| Crystal | Space group | Method | Result |
|---|---|---|---|
| FO$_2$SbSr | P2$_1$/m | DFT (r2SCAN) | mean on-site interatomic force constant (IFC) for Sr 124 N/m; mean on-site interatomic force constant (IFC) for Sb 318 N/m; mean on-site interatomic force constant (IFC) for O 187 N/m; mean on-site interatomic force constant (IFC) for F 60 N/m |
| CdCu$_4$S$_8$Sn$_2$Zn | P$\bar{4}$2m | DFT (r2SCAN) | mean on-site interatomic force constant (IFC) for Cu 58 N/m; mean on-site interatomic force constant (IFC) for Cd 102 N/m; mean on-site interatomic force constant (IFC) for Zn 92 N/m; mean on-site interatomic force constant (IFC) for Sn 205 N/m; mean on-site interatomic force constant (IFC) for S 142 N/m |
| ClPrTe | P4/nmm | r²SCAN+rVV10 | mean on-site interatomic force constant (IFC) for Pr 100 N/m; mean on-site interatomic force constant (IFC) for Te 83 N/m; mean on-site interatomic force constant (IFC) for Cl 81 N/m |
| BaS$_4$Sm$_2$ | Pnma | r²SCAN+rVV10 | mean on-site interatomic force constant (IFC) for Ba 75 N/m; mean on-site interatomic force constant (IFC) for Sm 132 N/m; mean on-site interatomic force constant (IFC) for S 96 N/m |
| ClCuO$_2$Sr$_2$ | R$\bar{3}$m | DFT (r2SCAN) | mean on-site interatomic force constant (IFC) for Sr 117 N/m; mean on-site interatomic force constant (IFC) for Cu 208 N/m; mean on-site interatomic force constant (IFC) for O 174 N/m; mean on-site interatomic force constant (IFC) for Cl 44 N/m |
| Ag$_3$CuS$_2$ | I4$_1$/a | DFT (r2SCAN) | mean on-site interatomic force constant (IFC) for Ag 50 N/m; mean on-site interatomic force constant (IFC) for Cu 114 N/m; mean on-site interatomic force constant (IFC) for S 119 N/m |
| spinel In$_2$O$_4$Zn | - | DFT (r2SCAN) | mean on-site interatomic force constant (IFC) for Zn 125 N/m; mean on-site interatomic force constant (IFC) for In 288 N/m; mean on-site interatomic force constant (IFC) for O 183 N/m |
| CoF$_6$MgZn | P$\bar{3}$1c | r²SCAN+U | mean on-site interatomic force constant (IFC) for Mg 163 N/m; mean on-site interatomic force constant (IFC) for Zn 184 N/m; mean on-site interatomic force constant (IFC) for Co 219 N/m; mean on-site interatomic force constant (IFC) for F 116 N/m |
| IKO$_6$Pt | P312 | DFT (r2SCAN) | mean on-site interatomic force constant (IFC) for K 39 N/m; mean on-site interatomic force constant (IFC) for Pt 714 N/m; mean on-site interatomic force constant (IFC) for I 776 N/m; mean on-site interatomic force constant (IFC) for O 239 N/m |
| F$_3$FeNa | Cmcm | r²SCAN+U | mean on-site interatomic force constant (IFC) for Na 49 N/m; mean on-site interatomic force constant (IFC) for Fe 198 N/m; mean on-site interatomic force constant (IFC) for F 90 N/m |
| BiO$_2$ | C2/c | DFT (r2SCAN) | mean on-site interatomic force constant (IFC) for Bi 301 N/m; mean on-site interatomic force constant (IFC) for O 167 N/m |
| Cs2VO(P2O7) | Pnma | r²SCAN+U | mean on-site interatomic force constant (IFC) for Cs 29 N/m; mean on-site interatomic force constant (IFC) for V 589 N/m; mean on-site interatomic force constant (IFC) for P 1012 N/m; mean on-site interatomic force constant (IFC) for O 347 N/m |